First-principles data

At the DFT-PBE level, 6H-SiC (space group P63mc) (initialized in form 2 of P63mc) (remark: doubtful: it includes the strain energy of another functional's geometry) shows an energy relative to the P63mc (form 1) structure of -0.03 meV/atom.

According to DFT (LDA), cubic ZnS (remark: doubtful: it includes the strain energy of another functional's geometry) has an energy relative to the P63mc (form 1) structure of -1.80 meV/atom.